Task: estimate the DFT (r2SCAN) result for F1 K3 O8 Ta2 Tc1 (Cmcm).
Answer: largest atom-resolved magnetic moment 1.41 μ_B, saturation magnetization 0.00 T and energetic preference for ferromagnetism over the lowest-lying alternative ordering -72 meV per magnetic atom

Q: What does r2SCAN+rVV10 give for B2 O5 Si1 (P2₁)?
A: The shear modulus G is 26 GPa and the Young's modulus E is 60 GPa.

Q: What does r2SCAN+U give for Ge2 Mo1 O6 (C2/c)?
A: The theoretical energy gap is 1.42 eV.

Task: estimate the r2SCAN+rVV10 result for Ba1 Ir1 O8 P2 (C2/m).
Answer: volume 13.4 Å^3/atom